DFT results

According to LDA, Fe3NiB2 in Fmm2 (+2% biaxial (001) strain at constant perpendicular cell length) has a mean NN distance of 2.118 Å, a smallest first-neighbour distance of iron of 2.131 Å and a maximum first-shell Fe–neighbour separation r_max of 2.666 Å. According to PBEsol, HfCoNiSi2 in I-4m2 ([001], [110] shear strain component = +3.6%) has a mean NN distance of 2.338 Å, a smallest first-neighbour distance of silicon of 2.221 Å and a maximum first-shell Si–neighbour separation r_max of 2.297 Å. At the rVV10 level, NbWTa2S3Te3Se2 in P3m1 (-3% biaxial (0001) strain at constant perpendicular cell length) shows a mean NN distance of 2.599 Å, a smallest first-neighbour distance of tungsten of 2.571 Å and a maximum first-shell W–neighbour separation r_max of 2.745 Å. According to PBE, WPdSi in I4mm (on the lattice of WGeSi) has a mean NN distance of 2.611 Å and an avg. NN distance at the Pd site (10 neighbors) of 2.695 Å. According to PBEsol, Cu2ZnGeSe4 in I-4 (-2.25% biaxial strain in the (001) plane, other dimensions held) has a mean NN distance of 2.356 Å, a smallest first-neighbour distance of selenium of 2.341 Å and a maximum first-shell Se–neighbour separation r_max of 2.401 Å. At the PBEsol level, Sr2LaNbO6 in Pmm2 (+3% biaxial strain in the (001) plane, other dimensions held) shows a mean NN distance of 2.099 Å, a smallest first-neighbour distance of oxygen of 1.810 Å and a maximum first-shell O–neighbour separation r_max of 2.377 Å. According to PBE, NbV in Cmmm (+1.5% shear strain between [100] and [001]) has a mean NN distance of 2.652 Å, a smallest first-neighbour distance of vanadium of 2.652 Å and a maximum first-shell V–neighbour separation r_max of 3.210 Å. At the PBEsol level, Ru2GeSi in P21 (+1.6% [001] uniaxial strain, lateral dimensions fixed) shows a mean NN distance of 2.417 Å, a smallest first-neighbour distance of ruthenium of 2.401 Å and a maximum first-shell Ru–neighbour separation r_max of 2.962 Å. According to PBEsol, La2FeAlO6 in R-3 (+1.6% biaxial (0001) strain at constant perpendicular cell length) has a mean NN distance of 2.027 Å, a smallest first-neighbour distance of aluminum of 1.913 Å and a maximum first-shell Al–neighbour separation r_max of 1.913 Å. At the r2SCAN level, Ti7CN6 in R-3m (-3.6% [1-100] uniaxial strain, lateral dimensions fixed) shows a mean NN distance of 2.068 Å, a smallest first-neighbour distance of carbon of 2.075 Å and a maximum first-shell C–neighbour separation r_max of 2.107 Å. According to PBEsol, wurtzite InSb ([0001], [11-20] shear strain component = +2.25%) has a mean NN distance of 2.817 Å, a smallest first-neighbour distance of antimony of 2.817 Å and a maximum first-shell Sb–neighbour separation r_max of 2.831 Å. At the PBEsol level, a 2D form of CoO2 (uniaxial ΔL/L_0 = +1.6% along the in-plane direction orthogonal to a shortest lattice vector) shows a mean NN distance of 1.861 Å, a thickness d from the bottommost to the topmost atom of 1.853 Å, a smallest first-neighbour distance of oxygen of 1.861 Å, a maximum first-shell O–neighbour separation r_max of 1.873 Å and a transverse in-plane strain ε_trans of -0.536 %. According to PBEsol, a 2D form of AlGa2Sb3Se9 has a mean NN distance of 2.635 Å, a thickness d from the bottommost to the topmost atom of 6.432 Å, a cell length a of 6.647 Å and a mean distance between the Se site and its first-shell neighbors of 2.746 Å. At the r2SCAN level, LaTaO4 in P2/c (+1% uniaxial strain along [001], other dimensions held) shows a mean NN distance of 2.006 Å, a smallest first-neighbour distance of tantalum of 1.868 Å and a maximum first-shell Ta–neighbour separation r_max of 2.227 Å. At the PBE level, NiAgCu2 in R3m (+2% [0001] uniaxial strain, lateral dimensions fixed) shows a mean NN distance of 2.578 Å, a smallest first-neighbour distance of silver of 2.675 Å and a maximum first-shell Ag–neighbour separation r_max of 2.821 Å. According to PBEsol, ZrMn2 in Fd-3m (at the lattice parameters of ZrV2) has a mean NN distance of 2.713 Å and an avg. NN distance at the Mn site (6 neighbors) of 2.566 Å. At the PBEsol level, AgSn in P-6m2 (at the lattice parameters of AgAl) shows a mean NN distance of 2.762 Å and an avg. NN distance at the Sn site (12 neighbors) of 2.842 Å. At the PBEsol level, PdPtCo2O4 in C2/m (+3% biaxial (100) strain at constant perpendicular cell length) shows a mean NN distance of 1.938 Å, a smallest first-neighbour distance of cobalt of 1.913 Å and a maximum first-shell Co–neighbour separation r_max of 1.925 Å. At the PBE level, Cu2CdTiTe4 in I-42m (+1% [110] uniaxial strain, lateral dimensions fixed) shows a mean NN distance of 2.658 Å, a smallest first-neighbour distance of cadmium of 2.876 Å and a maximum first-shell Cd–neighbour separation r_max of 2.878 Å. According to PBE, La2S2Te in P-3m1 (at the lattice parameters of Nd2S2Te) has a mean NN distance of 2.898 Å and an avg. NN distance at the La site (4 neighbors) of 2.806 Å. According to r2SCAN, a 2D form of CrAsS4 (in-plane strain: +0.75%, biaxial) (remark: not the ground state) has a mean NN distance of 2.216 Å, a thickness d from the bottommost to the topmost atom of 3.635 Å, a smallest first-neighbour distance of sulfur of 2.147 Å and a maximum first-shell S–neighbour separation r_max of 2.471 Å. According to PBE, Ga6PAs5 in Cm (-2.25% biaxial (001) strain at constant perpendicular cell length) has a mean NN distance of 2.408 Å, a smallest first-neighbour distance of gallium of 2.363 Å and a maximum first-shell Ga–neighbour separation r_max of 2.469 Å. According to PBEsol, Re3Fe3Pt2 in Amm2 (-4.5% [001] uniaxial strain, lateral dimensions fixed) has a mean NN distance of 2.491 Å, a smallest first-neighbour distance of platinum of 2.521 Å and a maximum first-shell Pt–neighbour separation r_max of 2.701 Å. At the r2SCAN level, Pb3Hg3S2Se4 in P4mm (at the lattice parameters of Pb3Cd3S2Se4) shows a mean NN distance of 2.801 Å and an avg. NN distance at the Hg site (6 neighbors) of 2.915 Å. According to PBE+D3(BJ), PbMgBr2I2 in Pmm2 (at the lattice parameters of CdMgBr2I2) has a mean NN distance of 2.759 Å and an avg. NN distance at the Pb site (4 neighbors) of 2.965 Å. At the PBEsol level, ZrNiSn half-Heusler (+2% biaxial (001) strain at constant perpendicular cell length) shows a mean NN distance of 2.664 Å, a smallest first-neighbour distance of tin of 2.664 Å and a maximum first-shell Sn–neighbour separation r_max of 2.664 Å. At the r2SCAN level, MoZr5N6 in P-6m2 (at the lattice parameters of HfZr5N6) shows a mean NN distance of 2.273 Å and an avg. NN distance at the Mo site (6 neighbors) of 2.235 Å. According to PBE, Hg2Zn2SeTe3 in R3m (at the lattice parameters of Cd2Zn2SeTe3) has a mean NN distance of 2.678 Å and an avg. NN distance at the Hg site (4 neighbors) of 2.765 Å. At the PBEsol level, IrRhCo2 in R-3m ([0001], [1-100] shear strain component = +2.25%) shows a mean NN distance of 2.544 Å, a smallest first-neighbour distance of rhodium of 2.540 Å and a maximum first-shell Rh–neighbour separation r_max of 2.620 Å. According to PBEsol, hexagonal GeO2 (+1.5% [1-100] uniaxial strain, lateral dimensions fixed) has a mean NN distance of 1.753 Å, a smallest first-neighbour distance of germanium of 1.752 Å and a maximum first-shell Ge–neighbour separation r_max of 1.759 Å. According to PBEsol, Li3In in I4/mmm (at the lattice parameters of Li3Al) has a mean NN distance of 2.837 Å and an avg. NN distance at the In site (12 neighbors) of 2.865 Å. At the PBE level, VTaC2 in R-3m (+3% biaxial strain in the (10-10) plane, other dimensions held) shows a mean NN distance of 2.175 Å, a smallest first-neighbour distance of tantalum of 2.222 Å and a maximum first-shell Ta–neighbour separation r_max of 2.248 Å.